Calculated properties

monoclinic NbW₃S₃Se₄Te in Cm; r2SCAN+rVV10 (remark: doubtful: it includes the strain energy of another functional's geometry); excess enthalpy over a mechanical mixture of Cm W₄S₃Se₄Te and Cm Nb₄S₃Se₄Te 5.728 meV per atom
monoclinic ordered NbWS₁.₅Se₂Te₀.₅ in Cm; r2SCAN+rVV10 (remark: doubtful: it includes the strain energy of another functional's geometry); excess enthalpy over a mechanical mixture of Cm W₄S₃Se₄Te and Cm Nb₄S₃Se₄Te 5.982 meV per atom